Calculated properties

1. Pb4SnS3TeSe (Imm2): DFT-PBEsol (remark: doubtful: the cell and its end members may not have kept one structure) energy of mixing from Pb4SnS3Se2 and Pb4SnS3Te2 in the Imm2 structure 1.448 meV/atom